First-principles data

B3 beryllium selenide (under 8 GPa pressure) was studied in DFT (PBEsol), where its VRH Poisson's ratio equals 0.272, its longitudinal sound speed in the polycrystalline material equals 6.328 km s⁻¹, its v_t (polycrystal) equals 3.542 km s⁻¹ and its elastic Debye temperature θ_D equals 470.9 K.